Simulation summary

With PBEsol, we obtain for the (11-20) facet of PtAu intermetallic (P-6m2, no. 187) (4.2 Å thick film) a work function φ of 5.26 eV.